Computed values

Compound, Case, Method, Remark, Result
Cl/AlN(10-10) with 13.0 Cl atoms nm⁻² adsorbed on the originally clean surface, "reaction 1/2 Cl2(g) → Cl(surface), 0.93 nm² cell", HSE06//r2SCAN+rVV10, "not checked against measurements; a rebuilt layer, which a real surface needn't reach", mean reaction energy (from zero up to this coverage) -1.17 eV; mean reaction energy (from 8.6 per nm² up to this coverage) -0.10 eV
Si, "O(i)-N(Si), net spin 0 μB at charge +1 and 1 μB at charge 0", r2SCAN meta-GGA, -, mass-weighted displacement ΔQ between the charge states (+1/0) 4.78 amu^½ Å; largest displacement of an atom between the charge states (+1/0) 0.60 Å
"Zr(NMe2)4 adsorbed on hydroxylated wurtzite ZnO(0001), with 5.6 bridging OH per nm²", "coverage 0.92 per nm², intact", RPBE-D3//r2SCAN+rVV10, not checked against measurements; the slab has an unscreened polarization field; a bond of the surface opens, adsorption energy (negative if bound) -3.31 eV
zincblende ZnS, "Ti(Zn), with the pure elements as reservoirs", r2SCAN with HSE06 band edges, not checked against measurements, formation energy with Fermi level in mid gap -0.26 eV; most stable charge with Fermi level in mid gap 1 e
cyclo-C(CO)CHCHCHCH adsorbed on Rh(100), -, detailed balance with unit sticking on r2SCAN+rVV10//rev-vdW-DF2, the same calculation in rev-vdW-DF2 missed its lab check on binding energies, log10 of the desorption rate constant in s⁻¹ (200 °C) -28.4; log10 of the desorption rate constant in s⁻¹ (300 °C) -20.2; log10 of the desorption rate constant in s⁻¹ (400 °C) -14.5
a-In-Zn-O (cation ratio In:Zn = 1:2), "O atom (bonded to 2 In and 2 Zn; 3.34 Å from the defect) at an O vacancy (charge 0; the missing O was bonded to 2 In and 1 Zn; nearest metals Zn at 1.6 Å, In at 1.7 Å, In at 1.8 Å, In at 3.3 Å and Zn at 3.6 Å)", HSE06 on r2SCAN geometries, such values missed their lab check; a learned potential made the glass, quadrupole coupling C_Q of ¹⁷O 1.71 MHz
reaction Al(N(CH3)2)* → Al* + N(CH3)2* on Al-terminated D023-ZrAl3(110), -, rev-vdW-DF2, "the barrier may be too low, as DFT didn't follow the whole path", Al-N distance in the transition state (breaking bond) 3.12 Å; magnitude of the transition state's imaginary frequency (rigid slab) 73 cm-1; net Bader charge on the adsorbate in the transition state -0.68 e; zero-point correction to the forward barrier -0.06 eV
clean monoclinic HfO2(-111) slab, "intact adsorbed trisilylamine, coverage 0.76 per nm²", r2SCAN on r2SCAN+rVV10 geometries, "at best metastable, as a reacted form is lower", shift of the vacuum level by the adsorbate (relative to the adsorbate-free surface) -0.02 eV
bimolecular gas-phase exchange Hf(CH3O)2(CH3)2 + Al(CH3)3 → Hf(CH3O)(CH3)3 + Al(CH3O)(CH3)2, -, collision-limit rate theory on r2SCAN-D4//ωB97X-D3(BJ), "not checked against measurements; no saddle was found, and the real rate may be far lower; the pair may be trapped as a complex", "log10 of an upper bound on the rate constant in cm³ molecule⁻¹ s⁻¹ (100 °C, high-pressure limit) -15.8; log10 of an upper bound on the rate constant in cm³ molecule⁻¹ s⁻¹ (200 °C, high-pressure limit) -14.4; log10 of an upper bound on the rate constant in cm³ molecule⁻¹ s⁻¹ (300 °C, high-pressure limit) -13.4; log10 of an upper bound on the rate constant in cm³ molecule⁻¹ s⁻¹ (400 °C, high-pressure limit) -12.7"
zincblende BN, "Mn(B), charge -1, spin 5/2, about Td symmetry", r2SCAN on HSE06 geometries, -, net spin on all the B atoms 0.28 electrons; net spin on all the Mn atoms 4.08 electrons; net spin on all the N atoms 0.64 electrons
BBr2OCH3 + CH3OH → BBr(OCH3)2 + HBr (gas-phase protonolysis), -, ωB97M-V//ωB97X-D3(BJ), -, reaction enthalpy at 298 K -68.2 kJ/mol; Gibbs energy of reaction at 100 °C and 1 bar -59.6 kJ/mol; Gibbs energy of reaction at 200 °C and 1 bar -57.2 kJ/mol; Gibbs energy of reaction at 300 °C and 1 bar -54.9 kJ/mol; Gibbs energy of reaction at 400 °C and 1 bar -52.6 kJ/mol
reaction O2* → 2 O* on Ru(10-15) precovered with 1.2 dmpd per nm², "1.69 nm² cell, dmpd: 2,4-dimethylpentadienyl", RPBE//rev-vdW-DF2, the clean surface's value is doubtful; the clean surface's cell may differ in width, "energy of the transition state less that on the clean surface, both relative to the gas -0.07 eV"
"NH2/NH-terminated β-Si3N4(0001) (6.0 NH2 nm⁻², 6.0 NH nm⁻²)", "band of the torsion of NH2 bonded to Hf (2 modes per cell) at the reacting site after the step N-H* + N-Hf(NH2)3* → (N)2Hf(NH2)2* + NH3 (earlier: HfCl4 binds at N-H and loses Cl as HCl, then NH3 replaces the grafted group's Cl with NH2, releasing HCl (three times)), 1.5 nm² cell", r2SCAN+rVV10, "the product may have lower forms; less sure, as it couples to atoms that were held", share of the named motion in the band 50 %
unmodified cobalt (0001), "ordered monolayer of the carboxylic acid C12H25NO2 (R-COOH → RCOO* + ½ H2, R = 11-aminoundecyl), 4.76 molecules per nm², 1 per cell", optB88-vdW on rev-vdW-DF2 geometries, this kind of calculation missed its lab check; such changes were mostly too negative; noisy by about 0.05 eV, change in work function on coating -2.43 eV
nickel atom replacing molybdenum next to a missing sulfur atom in a free-standing 2H-MoS2 monolayer, -, rev-vdW-DF2, such values missed their lab check, transition level above valence band (-1/-2) 2.47 eV; transition level below conduction band (-1/-2) -0.74 eV; transition level relative to the vacuum level (-1/-2) -3.69 eV
"aqueous Si(OH)3-OSi(OH)3 + HF reaction (Si–O cleavage, SiO2 cluster model)", "2 further explicit waters, etchant at 1 mol/L, an alternative to the lowest path found, associative path", ωB97M-V/C-PCM//B3LYP-D4, this method missed its lab check, Gibbs energy barrier at 25 °C (largest rise from the reactants or any minimum reached first) 78.2 kJ/mol